DFT results

Mg4RhPd2Ag [R-3m], neutral Ag vacancy, 32-atom cell, from the pure elements by SevenNet-0 (machine-learned potential) -> formation energy E_f 0.55 eV